Crystal	Symmetry	System	Functional	Remark	Result
MnPS3	-	neutral Mn vacancy (V_Mn) in a sheet, 30-atom cell	DFT-PBEsol	not the ground state	net spin moment of the cell 23 μB; largest spin moment on one atom 4.103 μB
K5Cl4Br	R-3m	Sr substituting for K (site 2 of 3), 6.67% Sr	DFT-PBE	doubtful: the moment doesn't fit the electron count, so bands are partly filled on this k-mesh	net spin moment of the cell 0.528 μB; largest spin moment on one atom 0.006 μB
InAl3O6	R3	N substituting for O (4-fold site), 8.33% N	DFT-PBEsol	-	net spin moment of the cell 1 μB; largest spin moment on one atom 0.543 μB
α-quartz GeO2	P3221	neutral F interstitial, 27-atom cell	DFT-PBEsol	-	net spin moment of the cell 1 μB; largest spin moment on one atom 0.365 μB
MoSSe	-	As substituting for S in a sheet, 25% As	PW91	doubtful	net spin moment of the cell 0.386 μB; largest spin moment on one atom 0.067 μB
VCoSi	F-43m	Zn substituting for Si, 1 in 8	DFT (LDA)	doubtful: the moment doesn't fit the electron count, so bands are partly filled on this k-mesh	net spin moment of the cell 0.847 μB; largest spin moment on one atom 0.195 μB
beta-Sn3N4	-	neutral Sn vacancy (V_Sn), 28-atom cell	PBE+D3(BJ)	-	net spin moment of the cell 4.001 μB; largest spin moment on one atom 0.664 μB
monoclinic Ge3SiO8	C2, No. 5	In-for-Ge substitution (In_Ge) (site 2 of 2), 1 in 6	mBJ	-	net spin moment of the cell 1 μB; largest spin moment on one atom 0.478 μB
stannite Cu2CdSnS4	I-42m	neutral Cd vacancy, 32-atom cell	r2SCAN+rVV10	doubtful: the moment doesn't fit the electron count, so bands are partly filled on this k-mesh	net spin moment of the cell 0.779 μB; largest spin moment on one atom 0.050 μB
rhombohedral AlInPSb	R3m, No. 160	neutral P vacancy (V_P), 28-atom cell	DFT-HSE06	doubtful	net spin moment of the cell 1 μB
rhombohedral GaScO3	R3c, No. 161	Hg-for-Ga substitution (Hg_Ga), 1 in 8	revPBE	-	net spin moment of the cell 1 μB; largest spin moment on one atom 0.113 μB
rhombohedral BiFeO3	R3c	neutral Bi vacancy, 30-atom cell	DFT-PBE	-	net spin moment of the cell 1 μB; largest spin moment on one atom 3.441 μB
Zn2STe	P-4m2	neutral Zn vacancy, 32-atom cell	DFT-PBE	doubtful	net spin moment of the cell 0.165 μB; largest spin moment on one atom 0.033 μB
tetragonal AlInP2	P-4m2, No. 115	neutral In vacancy (V_In), 32-atom cell	DFT-PBE	doubtful: the moment doesn't fit the electron count, so bands are partly filled on this k-mesh	net spin moment of the cell 0.765 μB; largest spin moment on one atom 0.067 μB
4H-GaSe	-	Si-for-Ga substitution (Si_Ga) (site 1 of 4), 12.5% Si	r2SCAN+D3(BJ)	doubtful	net spin moment of the cell 0.172 μB; largest spin moment on one atom 0.021 μB
TiSnS4	P-3m1	Cl substituting for S (next to 3 Ti), 1 in 16	PBE0	doubtful	net spin moment of the cell 0.500 μB; largest spin moment on one atom 0.149 μB